DFT results

formula & symmetry & functional & remark & highest Γ-point phonon frequency [cm-1] \\
\hline
In$_2$SeS & R3m & LDA & without LO-TO splitting & 267 \\